When LaMoN3 [Pm] is calculated with r2SCAN, the convex hull distance ΔE_hull is 12 meV per atom, the cohesive energy Ec is 5.87 eV per atom and the ρ is 6.81 g/cm^3.
We ran r²SCAN+rVV10 on Cs2AgU3S8 [Cm, No. 8] and found that its net magnetic moment μ is 0.36 μ_B/atom.